First-principles data

compound  system  theory  remark  binding energy E$_b$ of the hafnium 4f7/2 level with respect to the vacuum level of the surface without adsorbates (calibrated to one measured line) [eV]
fluorinated m-HfO$_2$($\bar{1}$11) at a coverage of 18.3 F atoms nm⁻²  surface Hf atom (bonded to 3 O and 4 F, and to I of the adsorbate; 1.9 Å below the adsorbate-free surface's top heavy atom) beside reacted HfI4 (split into HfI3 (on F) and I (on Hf)), 0.76 nm⁻² coverage  PBEsol ΔSCF on r2SCAN+rVV10 geometries  its lab check passed, but had no case like this; the surface is metastable, as it has a lower form; its calibration, in a metal, may not carry over; other products may be lower; less sure, as electrons probably drifted into a level that the hole pulls down; less sure for a transition metal in a compound  23.69